Computed values

With r²SCAN+rVV10 with HSE06 band edges, we obtain for a Ga-for-Ge substitution in Ge₈Se₇S (P1̄) (Wyckoff site 2i, x = 0.35, y = 0.46, z = 0.12) a (+/0) donor level above the valence band of 0.30 eV, a (+/0) donor level below the conduction band of 1.11 eV, a (0/-) acceptor level above the valence band of 0.42 eV and a (0/-) acceptor level below the conduction band of 0.99 eV.
Calculations on a chemically disordered alloy of CaVₓMo₁₋ₓO₃ (x = 0.75) (Pnma) with r²SCAN+U yield a mean first-shell distance R for V–O pairs of 1.95 Å and a mean first-shell distance R for Mo–O pairs of 1.98 Å.